With r2SCAN, we obtain for VWN2 in P4/mmm, tetragonal (lattice parameters set to ZrVN2 values) a N(E) within ~0.2 eV of E_F of 0.645 states/eV per atom and an average Fermi velocity of 3.309 10⁵ m/s.
With PBEsol, we obtain for CuCo3 in Pmmm, orthorhombic a magnetic moment per atom of 1.2 μ_B/atom.
When Cr3Ge (cubic, Pm-3n) is measured, the density is 7.68 g/cm³. With PBEsol, we obtain for Cr3Ge in Pm-3m, cubic a ρ_calc of 7.986 g/cc, a nearest-neighbor distance averaged over all atoms of 2.561 angstrom, a unit cell dimension a of 3.622 angstrom and an average Cr-site bond length (12 nearest neighbors) of 2.561 angstrom.
With MACE-MPA-0 (machine-learned potential), we obtain for RuGa2 in Fddd an average volume per atom of 14 Å³ per atom.
With rev-vdW-DF2, we obtain for MnBi2P2I2 in R-3m a calculated band gap E_g of 0.0 eV.
With r2SCAN, we obtain for Cd3Pb3STe5 in Pmmm, orthorhombic a N(E) within ~0.4 eV of E_F of 0.139 states/eV per atom.
Measurements on HfO2 (phase not stated) find a Poisson's ratio of 0.25 (bulk value). Calculations on rutile hafnia with PET-OMat-S (machine-learned potential) yield an elastic constant C44 of 103.5 GPa and a ν (Hill average) of 0.299.
With PBE, we obtain for PtHfSi in F-43m, cubic (+2% (110) biaxial strain) a softest optical mode frequency at q = 0 (negative if unstable) of 165.2 cm⁻¹, an average ε_∞ of 16.04 and a n_avg (long-wavelength limit, mean over directions) of 4.005.
Calculations on InTlSSe in R3m, rhombohedral with PBEsol yield a bulk elastic modulus of 50 GPa.
Calculations on SnHfSr2O6 in P4/m, tetragonal (under 12 GPa) with RPBE yield an average volume per atom of 13 Å³ per atom.
In the lab, BiMnO3 (perovskite) shows a density of 8.43 g/cm³ (from unit-cell volume). Calculations on bismuth manganite (BiMnO3) in C2/m, monoclinic with rev-vdW-DF2 yield a ρ_calc of 7.224 g/cc, a nearest-neighbor distance averaged over all atoms of 1.950 angstrom, a unit cell dimension a of 5.242 angstrom, a cell length b of 8.658 angstrom, a unit-cell edge length c of 6.715 angstrom and a conventional unit-cell parameter β of 109.8 deg.
Calculations on ordered Mg0.5Zn0.5O in Cm, monoclinic with r2SCAN (remark: doubtful: it includes the strain energy of another functional's geometry) yield an E_form of -2.3 eV atom⁻¹.
With PBE, we obtain for ordered Ge0.3125Si0.6875 in Pm, monoclinic (+2% (010) biaxial strain) an energy relative to the unstrained structure of 9.340 meV/atom and an average in-plane stress (σ_xx + σ_yy)/2 (tensile > 0) of 3.525 GPa.
Calculations on zincblende magnesium telluride with WC yield a Voigt–Reuss–Hill shear modulus of 11.44 GPa, a Young's modulus (Voigt–Reuss–Hill average) of 31.06 GPa, an elastic constant C11 of 45.46 GPa, an elastic constant C12 of 31.88 GPa and an elastic constant C44 of 16.22 GPa.
With SCAN, we obtain for a two-dimensional structure of niobium diselenide (NbSe2) a work function φ of 5.7 eV.
Calculations on NiFe2B3 in Cmcm, orthorhombic (-3% (001) biaxial strain) with PBE yield a N(E) within ~0.4 eV of E_F of 0.502 states/eV per atom, a spin polarization P close to the Fermi level of -10.90 %, a largest single-site spin moment (m_max) of 0.501 μ_B, an energy relative to the unstrained structure of 18.20 meV/atom and an average in-plane stress (σ_xx + σ_yy)/2 (tensile > 0) of -12.89 GPa.